Compound; System; Theory; Remark; Result
gallium zinc oxide (amorphous, 2 Ga per 1 Zn); "O atom (bonded to 3 Ga and 1 Zn; to 2 Ga and 2 Zn without the defect; 2.72 Å from the defect) at an O vacancy holding one H (charge +1; as H on metal; the missing O was bonded to 2 Ga and 2 Zn; nearest metals Ga at 2.2 Å, Zn at 2.4 Å, Ga at 2.4 Å, Zn at 2.6 Å and Ga at 3.5 Å)"; r2SCAN meta-GGA; "such values missed their lab check; a learned potential made the glass"; "¹⁷O quadrupolar coupling constant C_Q -3.35 MHz; electric-field-gradient (EFG) asymmetry η 0.43"
gallium zinc oxide (amorphous, 5 Ga per 1 Zn); "O atom (bonded to 3 Ga; 2.37 Å from the defect) at interstitial H (charge +1; as a hydroxyl; nearest metals Ga at 2.4 Å, Ga at 2.5 Å, Ga at 2.9 Å, Ga at 3.0 Å and Ga at 3.0 Å)"; r2SCAN meta-GGA; "such values missed their lab check; a learned potential made the glass"; "¹⁷O quadrupolar coupling constant C_Q 3.35 MHz; electric-field-gradient (EFG) asymmetry η 0.39"
amorphous In-Ga-Zn oxide (In:Ga:Zn = 1:4:1); "O atom (bonded to 3 Ga; 3.10 Å from the defect) (the lower in coupling of 2 such) at interstitial H (charge -1; as H on metal; nearest metals Ga at 1.7 Å, Ga at 1.8 Å, Ga at 2.6 Å, Zn at 2.7 Å and In at 3.1 Å)"; LAK on r2SCAN geometries; "such values missed their lab check; a learned potential made the glass; usually not the lowest form at this charge"; ¹⁷O quadrupolar coupling constant C_Q 5.31 MHz
amorphous In-Zn oxide (In:Zn = 2:1); "O atom (neighbours Zn at 2.02 Å (which has 4 O), In at 2.15 Å (6 O), Zn at 2.16 Å (4 O), In at 2.26 Å (6 O); 3.03 Å from the defect) at interstitial H (charge -1; as H on metal; nearest metals Zn at 1.6 Å, Zn at 2.2 Å, Zn at 2.7 Å, In at 2.8 Å and Zn at 3.0 Å)"; r2SCAN meta-GGA; "such values missed their lab check; a learned potential made the glass; usually not the lowest form at this charge; includes a lasting rearrangement of the glass"; "¹⁷O quadrupolar coupling constant C_Q 3.64 MHz; electric-field-gradient (EFG) asymmetry η 0.44"
indium zinc oxide (amorphous, 5 In per 1 Zn); "O atom (bonded to 2 In and 2 Zn; 2.50 Å from the defect) at an O vacancy holding one H (charge +1; as H on metal; the missing O was bonded to 3 In and 1 Zn; nearest metals In at 1.8 Å, In at 2.0 Å, Zn at 2.2 Å, In at 2.4 Å and In at 3.4 Å)"; LAK on r2SCAN geometries; "such values missed their lab check; a learned potential made the glass; includes a lasting rearrangement of the glass; the sign means little, as η is near 1"; ¹⁷O quadrupolar coupling constant C_Q -2.80 MHz